{"compound": "BaCa2Br6", "space_group": "P-31m", "system": "(11-20) surface, 3.7 Å film", "method": "HSEsol", "electron affinity [eV]": 2.26}